Compound	Symmetry	Case	Method	Remark	Result
Bi₄SnNa₅	No. 123	-	r2SCAN+rVV10	-	equilibrium crystal shape (ECS) elongation 1.31; flatness of the equilibrium crystal shape 1; area-weighted mean surface energy from the Wulff construction 0.43 J/m²; formation energy of a 5-nanometer particle -0.251 eV atom⁻¹; sphericity of the Wulff shape 0.92
In₄HgTe₃	No. 11	-	r2SCAN+rVV10	-	formation energy from the elements -0.3 eV atom⁻¹
Mn₁₆O₃₁Se	No. 42	-	r2SCAN+U	the magnetic order is undecided	net spin moment 0.8 Bohr magnetons per atom
AuGe2Si21O48	C2	-	HSE06	-	calculated Eg^dir 1.21 eV
Ga₂Rh₃La	No. 191	(0001)-oriented surface, sites: 2	the study of adsorption in the RPA (on RPBE's orbitals and structures)	-	RPA site-preference energy of CO (top minus best other site) 0.28 eV
Zn₂CdMg₂Te₅	No. 119	-	r2SCAN+rVV10	-	equilibrium crystal shape (ECS) elongation 1; flatness of the equilibrium crystal shape 1.04; Wulff area fraction of the main facet family 62 %; area-weighted mean surface energy from the Wulff construction 0.43 J/m²; formation energy of a 5-nanometer particle -0.603 eV atom⁻¹; sphericity of the Wulff shape 0.917
MgLi₂F₄	No. 91	-	r2SCAN	-	net spin moment 0.0 Bohr magnetons per atom
Zn₂Cd	No. 225	-	r2SCAN	-	formation energy from the elements 0.2 eV atom⁻¹